Simulation summary

Formula; Case; Functional; Remark; Result
AbbA BaC-stacked antiparallel bilayer of CdI2-type ZnCl2 on GaS; stacking order: bottom → top, anions: uppercase, in-plane lattices: strained to match; LDA; not checked against measurements; "E_VBM − E_vac (top side) -6.337 eV; conduction band minimum relative to the top vacuum level -3.868 eV"
single GaSe sheet placed on a single polar sheet of CuBiP2Se6; cells: √3×√3 on 1×1, rotation: 30°, strained to fit: polar layer, its dipole: toward GaSe, its contact side: with Cu; HSE06 on r2SCAN+rVV10 geometries; not checked against measurements; "valence band maximum relative to the vacuum above (at 0.50 of the way from Γ to M in the supercell's folded zone) -5.970 eV; contribution of layer 1 from the bottom to the valence band maximum 86 %; contribution of layer 2 from the bottom to the valence band maximum 14 %; conduction-band minimum (CBM) at Γ in the folded zone, measured from the upper vacuum level -3.776 eV; proportion of the conduction-band-edge state localised in layer 1 from the bottom 84 %; proportion of the conduction-band-edge state localised in layer 2 from the bottom 16 %"
top-layer PtSSe (Se-Pt-S from the bottom) over bottom-layer GaS, AbbA CbA stacking; stacking order: bottom → top, anions: uppercase, in-plane lattices: strained to match; LDA; not checked against measurements; "E_VBM − E_vac (top side) -6.463 eV; conduction band minimum relative to the top vacuum level -4.945 eV"
SnS-type single-layer SnGeSeTe (top sublayer Ge + Se, bottom sublayer Sn + Te); structural relaxation initialized in a polar state; PBEsol; "not checked against measurements; another form is lower than the polar one"; "E_VBM − E_vac (top side) -4.416 eV; conduction band minimum relative to the top vacuum level -3.715 eV"
SnS-type single-layer SiGeSeTe (top sublayer Si + Te, bottom sublayer Ge + Se); structural relaxation initialized in a polar state; r2SCAN; "not checked against measurements; another form is lower than the polar one"; "E_VBM − E_vac (top side) -4.304 eV; conduction band minimum relative to the top vacuum level -3.453 eV"
0°-aligned MgCl2-on-HfS2 heterobilayer with AbC-BcA stacking order; stacking order: bottom → top, anions: uppercase, in-plane lattices: strained to match; optB86b-vdW; not checked against measurements; "E_VBM − E_vac (top side) -6.422 eV; conduction band minimum relative to the top vacuum level -5.231 eV"
a bilayer of GaSe-type GaInS2 (S-In-Ga-S from the bottom) on GaSe in AbbA BccB stacking; sites lettered from the bottom, anions in capitals, strained to a common lattice; optB86b-vdW; not checked against measurements; "E_VBM − E_vac (top side) -5.622 eV; conduction band minimum relative to the top vacuum level -4.508 eV"
monolayer In2SSe2 in the α-In2Se3 structure with atomic sequence S–In–Se–In–Se from bottom to top; polar form: fourfold metal down, structure: reversed, fourfold metal up, lattice of the polar form; HSE06 on r2SCAN+rVV10 geometries; not checked against measurements; "VBM vs. upper vacuum level (at 0.30 of Γ→M) -5.720 eV; CBM at Γ vs. vacuum (top surface) -3.896 eV"
bilayer of α-In2Se3-type In2Te3 (fourfold side down) in AbBcA BaAcB stacking; stacking listed bottom to top, anions in uppercase; rev-vdW-DF2 with spin-orbit coupling; "not checked against measurements; rough, as the gap is nearly or fully closed; a layer's own planes slip at some shifts, so it may keep its form only by symmetry"; "E_v(Γ) vs. top-surface vacuum level -5.487 eV; contribution of layer 1 from the bottom to the valence band maximum 72 %; contribution of layer 2 from the bottom to the valence band maximum 28 %; CBM at Γ vs. vacuum (top surface) -5.471 eV; proportion of the conduction-band-edge state localised in layer 1 from the bottom 0.00 %; proportion of the conduction-band-edge state localised in layer 2 from the bottom 100 %"
H-phase MoTe2 monolayer supported on a polar CuBiP2S6 monolayer; √3×√3 on 1×1 cells, rotated by 30°, the polar layer strained to fit, the polar layer's dipole towards H-MoTe2, which lies on its side with the Cu; optB86b-vdW; not checked against measurements; "E_VBM − E_vac (top side) -5.045 eV; conduction band minimum relative to the top vacuum level -3.885 eV"
a bilayer of MoSSe (Se-Mo-S from the bottom) on MoSSe (S-Mo-Se from the bottom) in AbA BcB stacking; under a vertical pressure of 1 GPa, sites lettered from the bottom, anions in capitals; rev-vdW-DF2; not checked against measurements; "E_VBM − E_vac (top side) -6.043 eV; conduction band minimum relative to the top vacuum level -4.816 eV"
an NbOI2-type monolayer of NbOFCl (F above, Cl below); relaxed from a polar start; r2SCAN+rVV10; "not checked against measurements; another form is lower than the polar one"; "valence band maximum relative to the vacuum above (at 0.62 of the way from X to S) -6.679 eV; conduction band minimum at Y relative to the top vacuum level -5.926 eV"
a 5-layer stack of H-MoTe2 in AbA BcB CaC AbA CaC stacking; sites lettered from the bottom, anions in capitals; r2SCAN+rVV10; not checked against measurements; "E_v(Γ) vs. top-surface vacuum level -4.974 eV; contribution of layer 1 from the bottom to the valence band maximum 0.00 %; contribution of layer 2 from the bottom to the valence band maximum 6 %; contribution of layer 3 from the bottom to the valence band maximum 32 %; contribution of layer 4 from the bottom to the valence band maximum 49 %; contribution of layer 5 from the bottom to the valence band maximum 12 %"
one-layer CuYP2Se6 sheet adopting the CuInP2S6 structure; relaxed from a polar start, dipole pointing up; PBEsol with spin-orbit coupling; "not checked against measurements; another form is lower than the polar one"; "E_v(Γ) vs. top-surface vacuum level -5.486 eV; conduction band minimum at K relative to the top vacuum level -4.237 eV"
ZrSSe (Se/Zr/S, bottom to top) atop monolayer SnSe2, AbC AcB stacking; stacking order: bottom → top, anions: uppercase, in-plane lattices: strained to match; rev-vdW-DF2; not checked against measurements; "E_VBM − E_vac (top side) -5.883 eV; conduction band minimum relative to the top vacuum level -5.336 eV"
bilayer of GaSe-type Ga2SSe (Se-Ga-Ga-S from the bottom) on SnS2 in AbC BaaB stacking; stacking order: bottom → top, anions: uppercase, in-plane lattices: strained to match; r2SCAN+rVV10; not checked against measurements; "valence band edge vs. the vacuum level above the top surface (at 0.25 of the way along Γ→K) -6.310 eV; contribution of layer 1 from the bottom to the valence band maximum 6 %; contribution of layer 2 from the bottom to the valence band maximum 94 %; conduction band minimum at M relative to the top vacuum level -5.409 eV; proportion of the conduction-band-edge state localised in layer 1 from the bottom 99 %; proportion of the conduction-band-edge state localised in layer 2 from the bottom 1 %"
single PtSe2 sheet placed on a single polar sheet of CuBiP2Se6; cells: √3×√3 on 1×1, rotation: 30°, strained to fit: polar layer, its dipole: toward PtSe2, its contact side: with Cu; rev-vdW-DF2; not checked against measurements; "E_VBM − E_vac (top side) -5.657 eV; conduction band minimum relative to the top vacuum level -4.586 eV"
parallel (P) GaSe-type AlSe on ZrS2, stacked AbC AbbA from bottom to top; stacking order: bottom → top, anions: uppercase, in-plane lattices: strained to match; rev-vdW-DF2 with spin-orbit coupling; not checked against measurements; "valence band edge vs. the vacuum level above the top surface (at 0.24 of the way along Γ→K) -6.005 eV; contribution of layer 1 from the bottom to the valence band maximum 16 %; contribution of layer 2 from the bottom to the valence band maximum 84 %; conduction band minimum at M relative to the top vacuum level -5.326 eV; proportion of the conduction-band-edge state localised in layer 1 from the bottom 99 %; proportion of the conduction-band-edge state localised in layer 2 from the bottom 1 %"
SnSSe (Se-Sn-S from the bottom) on SnSe2 bilayer in AbC BcA stacking; stacking order: bottom → top, anions: uppercase, in-plane lattices: strained to match; optB86b-vdW; not checked against measurements; "E_VBM − E_vac (top side) -6.336 eV; conduction band minimum relative to the top vacuum level -5.904 eV"
bilayer of H-MoSTe (S-Mo-Te from the bottom) in AbA CbC stacking; stacking listed bottom to top, anions in uppercase; optB86b-vdW; "not checked against measurements; rough, as the gap is nearly or fully closed"; "E_VBM − E_vac (top side) -3.530 eV; conduction band minimum relative to the top vacuum level -3.480 eV"
a CuInP2S6-type monolayer of CuLaP2Se6; relaxed from a polar start, dipole pointing up; PBEsol with spin-orbit coupling; "not checked against measurements; another form is lower than the polar one"; "E_v(Γ) vs. top-surface vacuum level -5.626 eV; conduction band minimum at K relative to the top vacuum level -4.183 eV"
AP-stacked CdI2-type ZnBr2-on-ZrS2 bilayer in the AbC BaC registry; stacking order: bottom → top, anions: uppercase, in-plane lattices: strained to match; HSE06 on r2SCAN+rVV10 geometries; not checked against measurements; "E_v(Γ) vs. top-surface vacuum level -7.100 eV; contribution of layer 1 from the bottom to the valence band maximum 100 %; contribution of layer 2 from the bottom to the valence band maximum 0.00 %; conduction band minimum at M relative to the top vacuum level -5.023 eV; proportion of the conduction-band-edge state localised in layer 1 from the bottom 100 %; proportion of the conduction-band-edge state localised in layer 2 from the bottom 0.00 %"
bilayer of H-MoSeTe (Te-Mo-Se from the bottom) on H-MoSeTe (Se-Mo-Te from the bottom) in AbA CbC stacking; stacking listed bottom to top, anions in uppercase; HSE06 on r2SCAN+rVV10 geometries; not checked against measurements; "VBM at K relative to the vacuum level above -5.911 eV; contribution of layer 1 from the bottom to the valence band maximum 50 %; contribution of layer 2 from the bottom to the valence band maximum 50 %; energy of the conduction band bottom at 0.58 of the Γ-to-K line with the top-side vacuum level set to zero -4.211 eV; proportion of the conduction-band-edge state localised in layer 1 from the bottom 50 %; proportion of the conduction-band-edge state localised in layer 2 from the bottom 50 %"
bilayer of BiTeI (Te-Bi-I from the bottom) on BiTeI (I-Bi-Te from the bottom) in AcB CbA stacking; stacking listed bottom to top, anions in uppercase; rev-vdW-DF2; not checked against measurements; "E_VBM − E_vac (top side) -5.751 eV; conduction band minimum relative to the top vacuum level -4.559 eV"